* tetragonal MoIr$_3$Al$_2$ in No. 123: r²SCAN ρ × λ (worst axis) 21.1 ×10⁻¹⁶ Ω m²
* monoclinic Sr$_3$CeTh$_2$As$_6$ in No. 12: r²SCAN+rVV10 average Bader volume of Sr 19.9 Å3, average Bader volume of Ce 20.8 Å3, average Bader volume of Th 23.3 Å3, average Bader volume of As 36.8 Å3
* tetragonal ScZr$_2$Rh$_9$ in No. 123: r²SCAN average net Bader charge per Sc atom 1.61 e, average net Bader charge per Zr atom 1.76 e, average net Bader charge per Rh atom -0.57 e
* tetragonal SrPbCdCl$_6$ in No. 102: r²SCAN+rVV10 principal EFG component V$_{zz}$ at the Cd site -1.87 ×10²¹ V/m², Cd quadrupolar asymmetry parameter η$_Q$ 0.08
* triclinic C$_{26}$H$_{28}$Cl$_2$CuN$_4$Se$_4$ in No. 2: r²SCAN+rVV10 ΔE$_{hull}$ 229 meV atom⁻¹, E$_{coh}$ 4.68 eV per atom, mass density 2.01 g cm⁻³
* monoclinic SrAuF$_6$ in No. 12: r²SCAN mass density 5.81 g cm⁻³
* monoclinic TiSnSe$_3$ in No. 11: r²SCAN+rVV10 N(E$_F$) with SOC 0.23 per eV per atom
* hexagonal Ba$_2$Ag$_6$Zn$_3$ in No. 189: r²SCAN reflectivity for light of wavelength 450 nm 67 %, reflectivity for light of wavelength 550 nm 67 %, reflectivity for light of wavelength 633 nm 70 %, reflectivity for light of wavelength 650 nm 69 %